Ca2NiGa3Al4 in P-4m2 by PET-OMat-S (machine-learned potential) (remark: doubtful: the cell is unstable against strain in DFT) -> elastic constant C44 2.81 GPa, Poisson's ratio (Hill average) 0.403
VCu7 in Fm-3m by GGA-PBEsol -> elastic constant C44 83.51 GPa, largest spin moment on one atom 2.040 μB, Poisson's ratio (Hill average) 0.359, longitudinal speed of sound in a polycrystal 5.086 km/s, transverse speed of sound in a polycrystal 2.388 km/s, elastic Debye temperature 351.5 K
Fe3CoNi4 in P4/mmm by SevenNet-l3i5 (machine-learned potential) -> elastic constant C44 133.3 GPa, Poisson's ratio (Hill average) 0.325, longitudinal speed of sound in a polycrystal 6.152 km/s, transverse speed of sound in a polycrystal 3.132 km/s, elastic Debye temperature 466.2 K
CaWO4 in I41/a by MACE-MPA-0 (machine-learned potential) -> elastic constant C44 14.43 GPa, Poisson's ratio (Hill average) 0.413, longitudinal speed of sound in a polycrystal 3.847 km/s, transverse speed of sound in a polycrystal 1.480 km/s, elastic Debye temperature 208.9 K [measured: C44 = 34 GPa (single crystal, 293 K), Poisson's ratio = 0.31 (tetragonal, 293 K, Hill average of measured adiabatic single-crystal elastic constants), longitudinal speed of sound = 4.697 km/s (tetragonal, 293 K, Hill average of measured adiabatic single-crystal elastic constants), transverse speed of sound = 2.466 km/s (tetragonal, 293 K, Hill average of measured adiabatic single-crystal elastic constants), Debye temperature = 348.1 K (tetragonal, 295 K, from elastic constants, Hill average of measured adiabatic single-crystal elastic constants)]
Co-Pd compound CoPd7 in Fm-3m, #225 by HSE12 -> elastic constant C44 81.64 GPa, largest spin moment on one atom 2.634 μB, Poisson's ratio (Hill average) 0.340, longitudinal speed of sound in a polycrystal 4.692 km/s, transverse speed of sound in a polycrystal 2.313 km/s, elastic Debye temperature 315.0 K
MgPbZn2Se4 in I-42m by GGA-PBEsol -> elastic constant C44 -4.13 GPa
Zn-Pt compound Zn2Pt3 in R-3m, #166 by PET-OMat-S (machine-learned potential) -> elastic constant C44 23.04 GPa, Poisson's ratio (Hill average) 0.380, longitudinal speed of sound in a polycrystal 3.690 km/s, transverse speed of sound in a polycrystal 1.622 km/s, elastic Debye temperature 220.3 K
Ga2AsBi in I-42d, #122 by GGA-PBEsol -> elastic constant C44 38.61 GPa, Poisson's ratio (Hill average) 0.265, longitudinal speed of sound in a polycrystal 3.771 km/s, transverse speed of sound in a polycrystal 2.134 km/s, elastic Debye temperature 236.2 K
Ta-Pd compound Ta5Pd2 in I4/mmm, #139 by EAM (force field) -> elastic constant C44 82.21 GPa, Poisson's ratio (Hill average) 0.357
YbPd5Al2 in I4/mmm by SevenNet-0 (machine-learned potential) -> elastic constant C44 40.96 GPa, Poisson's ratio (Hill average) 0.389, longitudinal speed of sound in a polycrystal 4.115 km/s, transverse speed of sound in a polycrystal 1.756 km/s, elastic Debye temperature 234.6 K
CuIn2SbSe2 in I-4m2, #119 by r²SCAN -> elastic constant C44 28.34 GPa, Poisson's ratio (Hill average) 0.322, longitudinal speed of sound in a polycrystal 3.794 km/s, transverse speed of sound in a polycrystal 1.943 km/s, elastic Debye temperature 213.5 K
GaAlPSb in P3m1 by r²SCAN -> elastic constant C44 31.45 GPa, Poisson's ratio (Hill average) 0.253, Vickers hardness (empirical estimate) 5.791 GPa, longitudinal speed of sound in a polycrystal 5.261 km/s, transverse speed of sound in a polycrystal 3.026 km/s, elastic Debye temperature 343.5 K
CaSn4Se5 (calcium tin selenide) in R-3m, #166 by PET-OMat-S (machine-learned potential) -> elastic constant C44 38.67 GPa, Poisson's ratio (Hill average) 0.276, longitudinal speed of sound in a polycrystal 3.816 km/s, transverse speed of sound in a polycrystal 2.123 km/s, elastic Debye temperature 232.4 K
Mg2Hg2STe3 in P3m1, #156 by r²SCAN -> elastic constant C44 10.94 GPa, Poisson's ratio (Hill average) 0.363, longitudinal speed of sound in a polycrystal 3.215 km/s, transverse speed of sound in a polycrystal 1.490 km/s, elastic Debye temperature 157.2 K
Ti2IrSi2 (titanium iridium silicide) in P4/mbm, #127 by SevenNet-0 (machine-learned potential) -> elastic constant C44 53.83 GPa, Poisson's ratio (Hill average) 0.368, longitudinal speed of sound in a polycrystal 5.306 km/s, transverse speed of sound in a polycrystal 2.423 km/s, elastic Debye temperature 331.3 K
Hf-Pd-Ag-Al compound HfPdAgAl in F-43m, #216 by HSE -> elastic constant C44 56.71 GPa, Poisson's ratio (Hill average) 0.402
CuInSi2O6 in R3, #146 by MACE-MPA-0 (machine-learned potential) -> elastic constant C44 36.26 GPa, Poisson's ratio (Hill average) 0.318, longitudinal speed of sound in a polycrystal 6.921 km/s, transverse speed of sound in a polycrystal 3.575 km/s, elastic Debye temperature 548.8 K
Sc-Ni-Ga compound ScNiGa5 in P4/mmm, #123 by SevenNet-0 (machine-learned potential) -> elastic constant C44 5.34 GPa, Poisson's ratio (Hill average) 0.426, longitudinal speed of sound in a polycrystal 3.667 km/s, transverse speed of sound in a polycrystal 1.315 km/s, elastic Debye temperature 174.3 K
Hf-Co-Al compound Hf3Co4Al in R-3m, #166 by PET-OMat-S (machine-learned potential) -> elastic constant C44 76.71 GPa, Poisson's ratio (Hill average) 0.286, longitudinal speed of sound in a polycrystal 4.779 km/s, transverse speed of sound in a polycrystal 2.616 km/s, elastic Debye temperature 353.8 K
Mg4S2SeTe in I-42m by PET-MAD-S 1.6 (machine-learned potential) -> elastic constant C44 26.81 GPa, Poisson's ratio (Hill average) 0.329, longitudinal speed of sound in a polycrystal 5.017 km/s, transverse speed of sound in a polycrystal 2.531 km/s, elastic Debye temperature 284.9 K
La2PtAs2 (lanthanum platinum arsenide) in P6_3/mmc, #194 by PET-OMAD-S (machine-learned potential) -> elastic constant C44 42.01 GPa, Poisson's ratio (Hill average) 0.340, longitudinal speed of sound in a polycrystal 3.912 km/s, transverse speed of sound in a polycrystal 1.925 km/s, elastic Debye temperature 221.4 K
Au-Pb compound Au2Pb3 in P6_3/mmc, #194 by PET-OMat-S (machine-learned potential) -> elastic constant C44 11.76 GPa, Poisson's ratio (Hill average) 0.407, longitudinal speed of sound in a polycrystal 2.378 km/s, transverse speed of sound in a polycrystal 0.940 km/s, elastic Debye temperature 104.5 K
Hg3ZnSe2Te2 in R3m, #160 by LDA -> elastic constant C44 15.50 GPa, Poisson's ratio (Hill average) 0.375, longitudinal speed of sound in a polycrystal 3.385 km/s, transverse speed of sound in a polycrystal 1.514 km/s, elastic Debye temperature 166.1 K
Mg-La-Co-Cu compound MgLa2CoCu in P4/mmm, #123 by MACE-MPA-0 (machine-learned potential) -> elastic constant C44 10.42 GPa, Poisson's ratio (Hill average) 0.337, longitudinal speed of sound in a polycrystal 3.276 km/s, transverse speed of sound in a polycrystal 1.624 km/s, elastic Debye temperature 182.1 K